DFT results

compound, symmetry, theory, colour CIELAB (L*), colour CIELAB (a*), colour CIELAB (b*), colour CIELAB (C*)
tetragonal YFePt6, "P4/mmm, no. 123", r²SCAN, 83, -1, 1, 1
orthorhombic Hf2ZrIr2CuAl3, "Amm2, no. 38", r²SCAN, 79, 2, 1, 2
cubic La21Mn8C12Bi7, "Fm-3m, no. 225", r²SCAN, 69, -2, 0.00, 2
La3Ir2Cu4, C2/m, r²SCAN, 79, 0.00, 1, 1
tetragonal CaIn2Bi5, "I4/mmm, no. 139", r2SCAN+rVV10, 90, 1, 0.00, 1
SrCu3Rh4O12, Im-3, r2SCAN+U, 66, -3, -2, 4
tetragonal Ca3LaSn12, "P4/mmm, no. 123", r²SCAN, 92, -2, 5, 5
La5Pd2Au5, C2/m, r²SCAN, 75, 5, 12, 13
orthorhombic Pd2SnGe, "Pmn21, no. 31", r²SCAN, 82, 0.00, 1, 1
orthorhombic TaW6Mo5, "Immm, no. 71", r²SCAN, 80, 1, 1, 1
hexagonal Sc4GeC2Bi, "P-6m2, no. 187", r²SCAN, 77, 1, 5, 5
Sc2Zn3In3, P-6m2, r²SCAN, 82, 0.00, 6, 6
FePd4Au3, P4/mmm, r²SCAN, 84, 0.00, 4, 4
Ti8MoSi2, C2/m, r²SCAN, 78, 1, 2, 2
Fe3In2S2, R-3m, r²SCAN, 71, 3, 5, 6
Zr3Rh2AuZn3, P-62m, r²SCAN, 80, -4, 3, 5
trigonal HfZrO, "P3m1, no. 156", r²SCAN, 76, 0.00, 3, 3
tetragonal HfIrPt2, "P4/mmm, no. 123", r²SCAN, 75, 5, -6, 7
tetragonal TiPd9Te2, "P4/mmm, no. 123", r²SCAN, 82, 1, 5, 5
tetragonal Hf11Ga10, "I4/mmm, no. 139", r²SCAN, 78, -1, 6, 6
tetragonal LaMnGa6, "P4/mmm, no. 123", r²SCAN, 81, 2, 0.00, 2
rhombohedral BaLa(BO3)2, "R-3, no. 148", r²SCAN, 19, 6, -12, 14
cubic Cu6ScO8, "Fm-3m, no. 225", r²SCAN, 52, -3, -2, 4
tetragonal Hf4Zn, "I4/mmm, no. 139", r²SCAN, 76, 1, 3, 4
orthorhombic La2Pd3P, "Fmmm, no. 69", r²SCAN, 73, 2, 1, 2
tetragonal Zr4FePt, "I422, no. 97", r²SCAN, 81, 1, 5, 5
Y2Ir4Ga3Ge, P-4m2, r²SCAN, 78, 2, 1, 2
LaIrPtGa5, Imm2, r²SCAN, 79, 2, 4, 4
cubic Mo6AlGe, "Pm-3, no. 200", r²SCAN, 81, -1, 1, 2
LaCoAl6, P4/mmm, r²SCAN, 79, 1, -2, 2
cubic Li2PdSb, "F-43m, no. 216", r²SCAN, 49, 60, -3, 60
tetragonal Mn3Co, "P4/mmm, no. 123", r²SCAN, 79, -1, -2, 2